Computed values

Formula & System & Theory & Remark & Result \\
\hline
freestanding polar orthorhombic (Pmn2_1) HfO$_{2}$ (110) slab with 5 cation layers & indices for (a, b, c) = (3.4, 5.1, 3.8) Å, 2 H$_{2}$O(ads) per 47 Å² on each side & r²SCAN+rVV10 & not checked against measurements; sensitive to the arrangement of H & layer-resolved ECoN, cation layer 1 from the higher-E$_{vac}$ surface 6.3; layer-resolved ECoN, cation layer 2 from the higher-E$_{vac}$ surface 6.6; layer-resolved ECoN, cation layer 3 from the higher-E$_{vac}$ surface 6.6; layer-resolved ECoN, cation layer 4 from the higher-E$_{vac}$ surface 6.6; layer-resolved ECoN, cation layer 5 from the higher-E$_{vac}$ surface 6.3 \\
free-standing (111) slab of polar orthorhombic (Pca21) ZrO$_{2}$ with 5 cation layers & polarization along c, 1 OH⁻ adsorbed on the positive surface and 1 H⁺ on the negative surface per 46 Å² cell & r²SCAN+rVV10 & not checked against measurements & layer-resolved ECoN, cation layer 1 from the positive (P+) polar surface 6.0; layer-resolved ECoN, cation layer 2 from the positive (P+) polar surface 6.7; layer-resolved ECoN, cation layer 3 from the positive (P+) polar surface 6.8; layer-resolved ECoN, cation layer 4 from the positive (P+) polar surface 6.7; layer-resolved ECoN, cation layer 5 from the positive (P+) polar surface 5.8 \\